formula & case & theory & remark & result \\
\hline
copper replacing one aluminum atom in the outermost layer of the (110) surface of CoAl terminated by aluminum and cobalt & - & rev-vdW-DF2 & this method missed its lab check on pure metals & substitution energy (Cu taken from solid Cu, Al returned to solid Al) 1.77 eV; segregation energy (from the like site 4.1 Å deep, negative if this site is favored) -0.03 eV \\
a-In-Ga-Zn-O (In:Ga:Zn = 1:1:2) containing an H_i defect & 162-atom cell, configuration 4 & DD-PBE0 & a learned potential made the glass; the activation energy is too high, to judge by measurements & long-range migration barrier from the deepest site (charge +1) 1.56 eV \\
transition state in the aqueous cleavage of the Ge-Si bond of GeH3-SiH3 (a cluster model of SiGe) by HF & 3 further explicit waters, etchant at 1 mol/L, direct path with no adduct; at this point: Ge-F forms, Ge-Si breaks and H transfer & B3LYP-D4/C-PCM & - & Ge-Si distance (bond to the leaving group) 3.292 Å; magnitude of the imaginary frequency 180 cm-1; Ge-F distance (forming bond) 1.841 Å; angle between the forming bond and the bond to the leaving group 166 degrees \\
gaseous GeH2I & name: iodogermyl radical & ωB97M-V//ωB97X-D3(BJ) & not checked against measurements; probably a little low, as the bonds to iodine come out too short & vertical electron affinity 1.70 eV; anion vertical detachment energy 3.06 eV \\
F on O's site in amorphous In-Zn oxide (In:Zn = 1:1) & at an O site originally bonded to Zn at 1.87 Å, Zn at 1.95 Å, In at 2.03 Å, Fermi level at the conduction band minimum, against ½F2 and ½O2 & HISS & a learned potential made the glass; not checked against measurements; one site in one model & formation energy (charge +1) -0.99 eV; formation energy (charge -1) -0.65 eV \\
bare W(110) & reaction PhCOOH → C7H5O2* + H* (by O-H scission; PhCOOH = benzoic acid), 1.13 nm² cell & RPBE//r²SCAN+rVV10 & not checked against measurements & reaction energy (from the separated reactants to the adsorbed products, with the surface annealed) -2.70 eV \\
cleavage of the Si–F bond by water, assisted by HF, in the SiH$_{2}$(SiH$_{3}$)–F cluster model of halogen-etched silicon in aqueous solution & microsolvated by 3 extra waters, 1 mol/L etchant, associative route & ωB97M-V/SMD//B3LYP-D4 & this method missed its lab check & gas-phase electronic part of the Gibbs energy barrier at 25 °C 35.2 kJ/mol; continuum solvation part of the Gibbs energy barrier at 25 °C -28.6 kJ/mol; zero-point part of the Gibbs energy barrier at 25 °C 1.4 kJ/mol; thermal enthalpy part of the Gibbs energy barrier at 25 °C -0.1 kJ/mol; entropic (-TΔS) part of the Gibbs energy barrier at 25 °C 51.1 kJ/mol \\
H atom loss from gaseous SbH$_{2}$(NCO) to form SbH(NCO) & - & PBE0-D3(BJ)//ωB97X-D3(BJ) & not checked against measurements & bond dissociation energy at 0 K 2.61 eV \\
amorphous In-Ga-Zn oxide (In:Ga:Zn = 1:2:1) & In atom (bonded to 6 O at 2.06 to 2.47 Å), defect-free, quenched sample 3 & HSE06 on r²SCAN geometries & such values missed their lab check, which had only other elements; a learned potential made the glass & quadrupole coupling C_Q of ¹¹⁵In 279 MHz \\
wet chemical oxidation of the Si-Ge bond in SiGe (cluster model Si(SiH$_{3}$)$_{2}$(OH)-GeH$_{3}$) by HO$_{2}$⁻ in water & stepwise oxidation mechanism, 3 additional explicit waters, etchant concentration 1 mol/L & PBE0-D3(BJ)/SMD//B3LYP-D4 & this method missed its lab check; in ωB97M-V/SMD it lies below a neighboring minimum, so is no barrier from that side & Gibbs energy of the first transition state relative to the separated reactants (Si-O forms, 25 °C) 25.3 kJ/mol \\
InF3(01-12) & top In atom (originally bonded to 6 F) carrying 3 Br (the surface has 3 F fewer), 1.17 nm² cell & r²SCAN+rVV10 & a state may be metastable & Bader charge of the In atom 1.87 e; total Bader charge of the ligands -1.45 e; outward displacement of the In atom 0.80 Å; length of the In atom's shortest bond to the surface 2.11 Å; number of the In atom's remaining bonds to the surface 3 \\
thermal ALD of Al3Ti on Al-terminated Al3Ti(110) from TiBr4, then AlH(CH3)2 & doses: 10 Pa for 2 s then 100 Pa for 10 s, with 5 s purges & a mean-field microkinetic model on rev-vdW-DF2 (worse than guessing on published processes) & this model missed its lab check; saturation is unsure, as dense layers rebuild the surface; the cycles deposit an excess of the co-reactant's metal, off the film's composition, with solid C favoured; the amount may depend on the film's assumed reach; the co-reactant alone keeps depositing its own metal & net Al growth per cycle (300 °C) 490000 atoms/nm²; net Ti growth per cycle (300 °C) 2.5 atoms/nm² \\
reaction Pt(cyclo[CH2CH2CHCHCH2CHCHCH])* → Pt* + cyclo[CH2CH2CHCHCH2CHCHCH]* on Si-terminated PtSi(011) (axes b < a < c) & - & r²SCAN+rVV10//rev-vdW-DF2 & this method puts whole depositions too far uphill; the surface itself rearranges & reaction energy (each species adsorbed separately) 0.76 eV \\
substrate-free HfO$_{2}$ film with a thickness of 8 cation layers, cut parallel to the (011) plane of the polar Pca21 crystal & polar axis c, in-plane lattice relaxed, with areas as cut, with 1 × (OH⁻ added on the positive face and H⁺ added on the negative face) per 37 Å² cell & r²SCAN+rVV10 & not checked against measurements & mean cation Bader charge in cation layer 1 (counted from the polarization's positive face) 2.60 e; mean cation Bader charge in cation layer 2 (counted from the polarization's positive face) 2.64 e; mean cation Bader charge in cation layer 3 (counted from the polarization's positive face) 2.65 e; mean cation Bader charge in cation layer 4 (counted from the polarization's positive face) 2.65 e; mean cation Bader charge in cation layer 5 (counted from the polarization's positive face) 2.66 e; mean cation Bader charge in cation layer 6 (counted from the polarization's positive face) 2.65 e \\
(110)-cut slab of B1-MgO (Fm-3m) with 16 cationic layers and vacuum on both sides & no adsorbates & r²SCAN+rVV10 & this method missed its lab check & change from the bulk in the spacing between cation layers 1 and 2 (counted from the surface, mean of both faces) -13.3 %; change from the bulk in the spacing between cation layers 2 and 3 (counted from the surface, mean of both faces) 6.5 %; change from the bulk in the spacing between cation layers 3 and 4 (counted from the surface, mean of both faces) -2.3 %; change from the bulk in the spacing between cation layers 4 and 5 (counted from the surface, mean of both faces) 1.0 %; change from the bulk in the spacing between cation layers 5 and 6 (counted from the surface, mean of both faces) -0.4 %; change from the bulk in the spacing between cation layers 6 and 7 (counted from the surface, mean of both faces) 0.2 % \\
gas-phase reaction SnH3I → SnH3 + I & - & a collision-limit estimate on ωB97M(2)//PBE0-D3(BJ) & not checked against measurements & log10 of an upper bound on the high-pressure rate constant in s⁻¹ (200 °C) -14.0; log10 of an upper bound on the high-pressure rate constant in s⁻¹ (300 °C) -8.7; log10 of an upper bound on the high-pressure rate constant in s⁻¹ (400 °C) -5.1 \\